Formula & Case & Functional & Remark & Result \\
\hline
MoF$_{5}$/Mo(111) adsorption system & - & rev-vdW-DF2 & this method missed its lab check; some starts fell apart, so it may be short-lived & energy of adsorption (negative = exothermic) -4.95 eV; formation energy w.r.t. Mo(s) + HF(g) + H$_{2}$(g) -5.57 eV \\
RuCp2 adsorbed on Al-terminated RuAl(100) precovered with 5.0 C2H5 per nm² & surface cell area 1.61 nm² & r²SCAN+rVV10//rev-vdW-DF2 & the same calculation in rev-vdW-DF2 missed its lab check on clean surfaces & energy of adsorption (negative = exothermic) -0.54 eV; ΔE$_{ads}$ relative to the clean surface (positive = weaker adsorption) 0.08 eV \\
MoO$_{2}$Cl$_{2}$ on fluorinated anatase TiO$_{2}$(101) (5.2 terminal and 5.2 bridging F per nm²) & molecularly adsorbed at 0.86 per nm² & rev-vdW-DF2//r²SCAN+rVV10 & not checked against measurements; at best metastable, as a reacted form is lower in r2SCAN+rVV10 & adsorption energy, defined as E(adsorbate/surface) − E(surface) − E(free adsorbate) -0.30 eV \\
HNMe2 adsorbed on α-cristobalite SiO2(101) with 4.9 Si-CH3 per nm² & coverage 0.61 per nm², intact & RPBE-D3//r²SCAN+rVV10 & not checked against measurements & adsorption energy, defined as E(adsorbate/surface) − E(surface) − E(free adsorbate) -0.41 eV \\
IrF$_{6}$ adsorbed on CH$_{3}$-precovered Ir(111) with 5.8 CH$_{3}$ per nm² & surface cell area 1.03 nm² & RPBE//rev-vdW-DF2 & the same calculation in rev-vdW-DF2 missed its lab check on clean surfaces & energy of adsorption (negative = exothermic) -0.72 eV; ΔE$_{ads}$ relative to the clean surface (positive = weaker adsorption) 0.49 eV \\
tricarbonyl(1,3-cyclohexadiene)ruthenium adsorbed on β-Si3N4(0001) with 6.0 F and 6.0 NH per nm² & molecularly adsorbed at 0.67 per nm² & HSE06-D3//r²SCAN+rVV10 & not checked against measurements & adsorption energy, defined as E(adsorbate/surface) − E(surface) − E(free adsorbate) -0.67 eV \\
SiH3(NiPr2) adsorbed on Ge(100)-(2×1), with one H on each dimer atom & coverage 0.78 per nm², intact & r²SCAN+rVV10 & not checked against measurements & adsorption energy, defined as E(adsorbate/surface) − E(surface) − E(free adsorbate) -0.48 eV \\
atomic Cl on Ni(111) & - & r²SCAN+rVV10//rev-vdW-DF2 & the same calculation in rev-vdW-DF2 missed its lab check & energy of adsorption (negative = exothermic) -3.95 eV; ΔE$_{f}$ [HCl(g)/H$_{2}$(g) reference] -1.68 eV \\
CH$_{3}$ adsorbed on CH$_{2}$CHCH$_{2}$-precovered Rh(111) with 3.0 CH$_{2}$CHCH$_{2}$ per nm² & surface cell area 1.01 nm² & optB88-vdW//rev-vdW-DF2 & the same calculation in rev-vdW-DF2 missed its lab check on clean surfaces & energy of adsorption (negative = exothermic) -1.95 eV; ΔE$_{ads}$ relative to the clean surface (positive = weaker adsorption) 0.04 eV \\
NO adsorbed on the Si-terminated NiSi$_{2}$(111) surface & - & optB88-vdW//rev-vdW-DF2 & the same calculation in rev-vdW-DF2 missed its lab check; the surface itself rearranges & energy of adsorption (negative = exothermic) -1.77 eV; E$_{form}$ (ref. NH$_{3}$(g), H$_{2}$O(g), H$_{2}$(g)) 2.33 eV \\
C2H2 adsorbed on Ni/Si-terminated NiSi(111) & - & RPBE//rev-vdW-DF2 & the same calculation in rev-vdW-DF2 missed its lab check & energy of adsorption (negative = exothermic) -2.24 eV; ΔE$_{f}$ [CH$_{4}$(g)/H$_{2}$(g) reference] 2.30 eV \\
CH3C(CH3)O adsorbed on W(110) & - & optB88-vdW//rev-vdW-DF2 & the same calculation in rev-vdW-DF2 missed its lab check & energy of adsorption (negative = exothermic) -1.97 eV; E$_{form}$ (ref. CH$_{4}$(g), H$_{2}$O(g), H$_{2}$(g)) 0.85 eV \\